Simulation summary

We ran LAK on r²SCAN geometries on a Ga atom (bonded to 4 O; 3.85 Å from the defect) at an O vacancy holding one H (charge +1; as H on metal; the missing O was bonded to 2 Ga and 1 Zn; nearest metals Ga at 1.8 Å, Zn at 1.8 Å, Ga at 2.9 Å, Zn at 3.8 Å and Ga at 3.9 Å) in glassy InGaZnO4 (remark: such values missed their lab check; a learned potential made the glass) and found that its quadrupole coupling C_Q of ⁷¹Ga is 11.0 MHz.